{"formula": "AgCo7", "sg": "P4/mmm", "xc": "DFT-PBEsol", "remark": "doubtful: two programs disagree under PBEsol", "net magnetic moment [μB per atom]": 1.42}